Task: estimate the HISS result for W replacing Ga, plus added H, near the interface of an amorphous Al<sub>2</sub>O<sub>3</sub> layer on amorphous InGa<sub>3</sub>Zn<sub>2</sub>O<sub>8</sub> (6.3 Å into the amorphous InGa3Zn2O8 from interface 1) (remark: one site in one model; includes a wider rearrangement of the stack; an unsure charge correction; the same calculation in HSE06 missed its lab check).
Answer: transition level above valence band of amorphous InGa3Zn2O8 (+4/+3) 2.72 eV

Task: estimate the HSE06 result for O vacancy with added N near the amorphous HfO<sub>2</sub>/amorphous InGa<sub>3</sub>Zn<sub>2</sub>O<sub>8</sub> interface (6.3 Å into the amorphous InGa3Zn2O8 from interface 1) (remark: one site in one model; this method missed its lab check).
Answer: transition level above valence band of amorphous InGa3Zn2O8 (+1/0) 1.63 eV and transition level above valence band of amorphous InGa3Zn2O8 (0/-1) 1.76 eV